Ag2NiSn (Pmm2, #25) by DFT (PBEsol) => mean density of states in a window of roughly ±0.2 eV centred on E_F 0.481 states/eV per atom
CoPdCu (P-3m1), +0.75% biaxial strain in the (0001) plane by WC => mean density of states in a window of roughly ±0.2 eV centred on E_F 0.942 states/eV per atom, electron spin polarization in an energy window around E_F -64.27 %, largest local magnetic moment (spin contribution) 1.750 μB
Ag3As (Pmm2, #25), under biaxial strain of +1% in the (001) plane by optB86b-vdW => mean density of states in a window of roughly ±0.2 eV centred on E_F 0.314 states/eV per atom, average v_F 7.188 10⁵ m/s, E_strained − E_unstrained 1.082 meV/atom, half-trace of the in-plane stress tensor (compression negative) 0.971 GPa
TiNbCN (R3m, #160), [1-100], [0001] shear strain component = +2.25% by DFT (PBEsol) => mean density of states in a window of roughly ±0.2 eV centred on E_F 0.352 states/eV per atom
Ni2OS (P-6m2, #187), under 10 GPa by LAK => mean density of states in a window of roughly ±0.2 eV centred on E_F 0.549 states/eV per atom, average v_F 2.494 10⁵ m/s
TiPtSe4 (P2/m), at 8 GPa by optB88-vdW (remark: doubtful) => mean density of states in a window of roughly ±0.2 eV centred on E_F 0.254 states/eV per atom
HfNiGeSi (Pm, #6), under biaxial strain of -2.4% in the (001) plane by DFT (PBE) => mean density of states in a window of roughly ±0.2 eV centred on E_F 0.531 states/eV per atom, half-trace of the in-plane stress tensor (compression negative) -4.348 GPa
InRuF4 (P-43m, #215) by LDA+U => mean density of states in a window of roughly ±0.2 eV centred on E_F 0.984 states/eV per atom, electron spin polarization in an energy window around E_F -84.56 %, largest local magnetic moment (spin contribution) 2.978 μB
Zr2CIn MAX phase by DFT (PBEsol) => mean density of states in a window of roughly ±0.2 eV centred on E_F 0.294 states/eV per atom
TaW7 (C2/m, #12), under biaxial strain of -0.75% in the (001) plane by DFT (PBEsol) => mean density of states in a window of roughly ±0.2 eV centred on E_F 0.393 states/eV per atom, E_strained − E_unstrained 3.204 meV/atom, half-trace of the in-plane stress tensor (compression negative) -4.059 GPa
HfZr2TiSi4 (Pm, #6), under biaxial strain of +2.4% in the (100) plane by DFT (PBE) => mean density of states in a window of roughly ±0.2 eV centred on E_F 0.271 states/eV per atom
AlS (I4/mcm, #140), under 2 GPa by r2SCAN meta-GGA (remark: doubtful) => mean density of states in a window of roughly ±0.2 eV centred on E_F 0.059 states/eV per atom